{"formula": "clean β-Si3N4(0001) surface", "case": "C atom (bonded to 3 H and N; one of 2 alike) of intact adsorbed HNMe2, 0.67 nm⁻² coverage", "xc": "HSE06 ΔSCF on r2SCAN+rVV10 geometries", "remark": "its lab check passed, but had no case like this; the surface is metastable, as it has a lower form", "C 1s BE (vs. E_vac of the adsorbate-free surface, one-point calibration to experiment) [eV]": 291.75}